Task: estimate the DFT-PBEsol result for Rh2CoAs [I4/mmm] (remark: without LO-TO splitting).
Answer: highest Γ-point phonon frequency 262 cm-1

Task: estimate the hybrid DFT (HSE06) result for Ba4Ta2O9 [P6_3/m] (-2.4% uniaxial strain along [1-100]).
Answer: computed smallest direct gap 5.609 eV, strain energy Es 3.577 meV per atom and uniaxial stress (tension positive) -2.526 GPa

Task: estimate the SCAN result for AgAlGeO4 [I-4] (+2.4% biaxial strain in the (001) plane, other dimensions held) (remark: doubtful).
Answer: directionally averaged hole effective mass (harmonic mean) 4.171 m₀

Q: What does HSE12s give for Fe4Co4SiGe3 [Cc] (remark: doubtful: the cells may be in different spin or electronic states, so their differences needn't come from the stated change)?
A: The density of states N(E) averaged over approximately EF ± 0.4 eV is 0.216 states/eV per atom and the spin polarization near the Fermi level is -1.40 %.